Ti at the coincidence interface of Ir(111) with Ta-terminated WC-type TaN(0001), most stable site, one solute atom per 1.02 nm², matched at 16:13 surface cells, rotated by 13.9°, TaN strained by 2.7% and 2.7%
functional: r2SCAN
remark: an idealized interface, with no sites tried inside the TaN
shortest Ti-Ir distance from the solute: 2.69 Å
Q_Bader(Ti solute): 1.61 e
Hirshfeld magnetic moment of the Ti solute: 0.00 μB
site volume of the Ti solute from Voronoi tessellation: 14.2 Å3